Within SevenNet-0 (machine-learned potential), In5Ga2PAs6 in R3m, rhombohedral ((0001)-plane biaxial strain: -0.75%) is found to have a volume of 27.2 A^3/atom.
Within MS2, NaMgNdHg in F-43m (remark: not the ground state) is found to have a formation enthalpy of -0.08 eV per atom.